Calculated properties

LDA run on Ca₃Ag₂Zn (101) [P4/mmm, #123], slab thickness = 10.3 Å (remark: doubtful: it includes the strain energy of another functional's geometry) finished: surface energy σ = 1.17 J/m²